Simulation summary

According to binary-encounter-Bethe (BEB) theory on G0W0 levels//ωB97X-D3(BJ), gaseous SiOBr (name: bromooxosilicon) (remark: not checked against measurements) has an electron-impact ionisation rate coefficient for Maxwellian electrons at kT = 2 eV of 1.8e-16 m³/s, an electron-impact ionisation rate coefficient for Maxwellian electrons at kT = 3 eV of 1.7e-15 m³/s, an electron-impact ionisation rate coefficient for Maxwellian electrons at kT = 5 eV of 1.2e-14 m³/s and an electron-impact ionisation rate coefficient for Maxwellian electrons at kT = 10 eV of 6.1e-14 m³/s. According to binary-encounter-Bethe (BEB) theory on G0W0 levels//ωB97X-D3(BJ), gaseous TiF(OH)2 (name: fluorodihydroxotitanium) (remark: not checked against measurements) has an electron-impact ionisation rate coefficient for Maxwellian electrons at kT = 2 eV of 1.7e-16 m³/s, an electron-impact ionisation rate coefficient for Maxwellian electrons at kT = 3 eV of 1.4e-15 m³/s, an electron-impact ionisation rate coefficient for Maxwellian electrons at kT = 5 eV of 9.6e-15 m³/s and an electron-impact ionisation rate coefficient for Maxwellian electrons at kT = 10 eV of 5.3e-14 m³/s. According to binary-encounter-Bethe (BEB) theory on G0W0 levels//ωB97X-D3(BJ), gaseous SbH(NHMe)2 (name: hydridobis(methylamido)antimony) (remark: not checked against measurements) has an electron-impact ionisation rate coefficient for Maxwellian electrons at kT = 2 eV of 7.2e-16 m³/s, an electron-impact ionisation rate coefficient for Maxwellian electrons at kT = 3 eV of 4.9e-15 m³/s, an electron-impact ionisation rate coefficient for Maxwellian electrons at kT = 5 eV of 2.8e-14 m³/s and an electron-impact ionisation rate coefficient for Maxwellian electrons at kT = 10 eV of 1.3e-13 m³/s. According to binary-encounter-Bethe (BEB) theory on G0W0 levels//ωB97X-D3(BJ), gaseous NiCl2(py) (name: dichloro(pyridine)nickel) (remark: not checked against measurements) has an electron-impact ionisation rate coefficient for Maxwellian electrons at kT = 2 eV of 4.9e-16 m³/s, an electron-impact ionisation rate coefficient for Maxwellian electrons at kT = 3 eV of 4.2e-15 m³/s, an electron-impact ionisation rate coefficient for Maxwellian electrons at kT = 5 eV of 2.8e-14 m³/s and an electron-impact ionisation rate coefficient for Maxwellian electrons at kT = 10 eV of 1.5e-13 m³/s. According to binary-encounter-Bethe (BEB) theory on G0W0 levels//ωB97X-D3(BJ), gaseous InCl3(OMe2) (name: trichloro(dimethyl ether)indium) (remark: not checked against measurements) has an electron-impact ionisation rate coefficient for Maxwellian electrons at kT = 2 eV of 3.8e-16 m³/s, an electron-impact ionisation rate coefficient for Maxwellian electrons at kT = 3 eV of 3.7e-15 m³/s, an electron-impact ionisation rate coefficient for Maxwellian electrons at kT = 5 eV of 2.7e-14 m³/s and an electron-impact ionisation rate coefficient for Maxwellian electrons at kT = 10 eV of 1.4e-13 m³/s. At the binary-encounter-Bethe (BEB) theory on G0W0 levels//ωB97X-D3(BJ) level, gaseous RhF4 (name: rhodium tetrafluoride) (remark: not checked against measurements) shows an electron-impact ionisation rate coefficient for Maxwellian electrons at kT = 2 eV of 3.1e-17 m³/s, an electron-impact ionisation rate coefficient for Maxwellian electrons at kT = 3 eV of 4.9e-16 m³/s, an electron-impact ionisation rate coefficient for Maxwellian electrons at kT = 5 eV of 5.4e-15 m³/s and an electron-impact ionisation rate coefficient for Maxwellian electrons at kT = 10 eV of 4.1e-14 m³/s. At the binary-encounter-Bethe (BEB) theory on G0W0 levels//ωB97X-D3(BJ) level, gaseous SnH2(CF3) (name: dihydrido(trifluoromethyl)tin) (remark: not checked against measurements) shows an electron-impact ionisation rate coefficient for Maxwellian electrons at kT = 2 eV of 2.2e-16 m³/s, an electron-impact ionisation rate coefficient for Maxwellian electrons at kT = 3 eV of 1.7e-15 m³/s, an electron-impact ionisation rate coefficient for Maxwellian electrons at kT = 5 eV of 1.1e-14 m³/s and an electron-impact ionisation rate coefficient for Maxwellian electrons at kT = 10 eV of 6e-14 m³/s. At the binary-encounter-Bethe (BEB) theory on G0W0 levels//ωB97X-D3(BJ) level, gaseous SiH3(OAc) (name: (acetato)silane) (remark: not checked against measurements) shows an electron-impact ionisation rate coefficient for Maxwellian electrons at kT = 2 eV of 1.3e-16 m³/s, an electron-impact ionisation rate coefficient for Maxwellian electrons at kT = 3 eV of 1.4e-15 m³/s, an electron-impact ionisation rate coefficient for Maxwellian electrons at kT = 5 eV of 1.2e-14 m³/s and an electron-impact ionisation rate coefficient for Maxwellian electrons at kT = 10 eV of 7e-14 m³/s.